HSE06 run on O vacancy with added Cl near the SiO2/Si3N4 interface, in the amorphous Si3N4, 0.2 Å away from interface 1 (remark: one site in one model; the defect moves or rebonds away from this site; this method missed its lab check) finished: +1/-1 CTL referenced to the VBM of amorphous Si3N4 = 2.00 eV